Simulation summary

GGA-PBEsol gives CaGe (Cmcm, #63) (biaxially strained by +3% in the (001) plane, cell otherwise fixed) a density of states within about 0.2 eV of the Fermi level of 0.467 states/eV per atom, an energy relative to the unstrained cell of 15.15 meV/atom and a mean in-plane stress, positive in tension of 3.126 GPa.
r²SCAN gives NiFeHfSi<sub>2</sub> (I-4m2, #119) (-2.4% strain applied along the [001] axis) (remark: without LO-TO splitting) a highest zone-center phonon frequency of 552 cm-1.
LDA predicts that CdCaNH (P6<sub>3</sub>mc, #186) has a calculated smallest direct gap of 1.339 eV.
r²SCAN+D3(BJ) gives laitakarite (Bi<sub>4</sub>Se<sub>3</sub>) (R-3m, #166) ((0001) plane strained biaxially by +1%) a lowest optical phonon at the zone centre (negative if imaginary) of 23.49 cm⁻¹.
LDA (VWN) predicts that hexagonal tungsten carbide (P-6m2, #187) ((11-20) plane strained biaxially by -3%) has a density of states within about 0.2 eV of the Fermi level of 0.158 states/eV per atom and a mean Fermi velocity of 5.584 10⁵ m/s.
rVV10 predicts that AuPS<sub>2</sub> (Pm, #6) (remark: without LO-TO splitting) has a highest zone-center phonon frequency of 553 cm-1.
PET-OMAD-S (machine-learned potential) gives ZnPt<sub>2</sub>ScLa (I-4m2, #119) (biaxially strained by +3% in the (001) plane, cell otherwise fixed) (remark: without LO-TO splitting) a highest zone-center phonon frequency of 218 cm-1.
HSE gives SrAl (Pm-3m) a volume of 30.6 Å³/atom.
GGA-PBEsol gives ordered Cs<sub>0.5</sub>Na<sub>0.5</sub>HI<sub>2</sub> (I422, #97) a hole mass (harmonic mean over directions) of 0.769 m_e.
MS2 gives Ga<sub>2</sub>Ru<sub>2</sub>LaB (P4/mmm, #123) a volume of 16.2 Å³/atom.
HSE gives CdCu<sub>2</sub>SiS<sub>2</sub>Te<sub>2</sub> (C2, #5) (-2% strain applied along the [001] axis) a lattice constant a of 12.40 Å, a lattice constant b of 5.865 Å, a lattice constant c of 5.693 Å, a density of 5.204 g/cm³, a mean distance to the nearest neighbour of 2.346 Å and a shortest distance from Si to its first shell of neighbours of 2.160 Å.
r²SCAN predicts that InPd<sub>2</sub>Sr (P6<sub>3</sub>/mmc, #194) (-0.5% strain applied along the [11-20] axis) has a lowest optical phonon at the zone centre (negative if imaginary) of 36.96 cm⁻¹.
N12-SX predicts that Ag<sub>2</sub>MgSiSe<sub>4</sub> (I-42m, #121) (+3% strain applied along the [001] axis) has a volume of 25.4 Å³/atom.
GGA-PBEsol predicts that AgNi<sub>2</sub>Ir (R-3m, #166) has a density of states within about 0.2 eV of the Fermi level of 1.265 states/eV per atom, a mean Fermi velocity of 2.659 10⁵ m/s, a shear modulus (Hill average) of 93.72 GPa, a Young's modulus (Hill average) of 245.9 GPa, an elastic constant C11 of 401.5 GPa and an elastic constant C12 of 159.7 GPa.
GGA-PBEsol predicts that PdCr<sub>4</sub> (Fmmm, #69) (using the V<sub>4</sub>Pd cell parameters) has a density of states within about 0.2 eV of the Fermi level of 1.181 states/eV per atom.
LDA gives SnPb<sub>3</sub>O<sub>6</sub> (R-3, #148) (at 6 gigapascals) a volume of 13.2 Å³/atom.